DFT results

r2SCAN predicts that a (11-2) slab of nickel zinc boride Ni3ZnB2 (space group C2/m) (no spin) has a work function of 4.87 eV.
HSE06 gives Cd2SnGeP4 (space group I-4) a computed least direct gap of 1.41 eV and a computed band gap with spin-orbit coupling of 1.40 eV.
r²SCAN+rVV10 gives the cerium telluride Ce2Te5 (space group Cmcm) (remark: the magnetic order is undecided) a net magnetic moment of 0.26 μB/atom.
r²SCAN+rVV10 predicts that a (100) slab of strontium gallium antimonide Sr4GaSb (space group Pnma) has a surface energy of 0.65 J/m2.
r2SCAN gives a (130) slab of La2Cu5Ga3 intermetallic (space group Ibam) a surface energy of 1.18 J/m2.
When C2K2MgO6 (R-3m) is measured, the density is 2.671 g/cm³ (single crystal). r²SCAN+rVV10 predicts that C2K2MgO6 (space group R-3m) has a density of 2.88 g/cm³, an energy above competing phases of -15 meV/atom and a cohesive energy of 5.38 eV/atom.
r2SCAN gives CCdN2 (space group I-42d) a computed band gap of 2.81 eV.
r²SCAN+rVV10 gives MgAuIn (space group P-62m) a volume of 19.9 Å³/atom.
r2SCAN predicts that the magnesium tin oxide MgSn2O5 (space group Cmcm) has a shear modulus of 67 GPa and a Young's modulus of 175 GPa.
RPBE predicts that a (001) slab of Co5Al6 intermetallic (space group Immm) has an adsorption energy of H by RPBE of -0.45 eV, an adsorption energy of S by RPBE of -1.52 eV and an adsorption energy of H less that of S by RPBE of 1.07 eV.
r²SCAN+rVV10 gives Al2GeSe (space group I-42d) a volume of 23.5 Å³/atom.
In the lab, Zr (α (hcp), P63/mmc) shows a mean surface energy of 1.9 J/m². r2SCAN gives a (211) slab of beta-Zr (space group Im-3m) (remark: perhaps lowered by a distortion) a surface energy of 1.59 J/m2.
r2SCAN gives Cu3O(BO3)F (space group P21/c) a largest atomic moment of 0.68 μB, a magnetisation of 0.00 T and a lead of parallel spins over the best other order of -15.6 meV per magnetic atom.
r2SCAN gives a (001) slab of scheelite-type O4VY a surface energy of 0.84 J/m2.
r2SCAN gives the terbium rhodium arsenide Tb4Rh7As6 (space group Im-3m) a formation energy of -1.11 eV/atom.
r2SCAN predicts that interstitial Ne in Ni2GeSi (space group P21/m) (remark: with the framework broken) has a binding energy of one added Ne atom of -5.49 eV.
r2SCAN gives Be15NiO16 (space group P1) (remark: the magnetic order is undecided) a net magnetic moment of 0.06 μB/atom.
DD-r²SCANH with spin-orbit coupling gives the gallium selenide Ga2Se5 (space group C2/m) an excess of the least direct gap over the band gap by DD-r2SCANH of 0.33 eV.
Experiment gives CSi (P63mc) a density of 3.2 g/cm³ (4H). Experiment gives CSi (phase not stated) a cohesive energy of 295 kcal/mol. r2SCAN predicts that 4H-CSi (space group P6_3mc) has a density of 3.22 g/cm³, an energy above competing phases of -299 meV/atom and a cohesive energy of 6.44 eV/atom.
r2SCAN gives the (130) surface of ThNb2N4 (space group Cmcm) a work function of 2.09 eV.
r2SCAN gives a (110) slab of BCu3S4 (space group I-42m) a surface energy of 0.53 J/m2.
r2SCAN predicts that a (131) slab of titanium gallium nitride Ti4GaN2 (space group Cmcm) has a surface energy of 2.13 J/m2.
r²SCAN+rVV10 gives a (001) slab of Fe5Ni intermetallic (space group Cmmm) a surface energy of 2.76 J/m2.
r2SCAN predicts that the (10-14) surface of Fe2Co3Ga (space group P-3m1) has an adsorption energy of F by r2SCAN of -1.253 eV.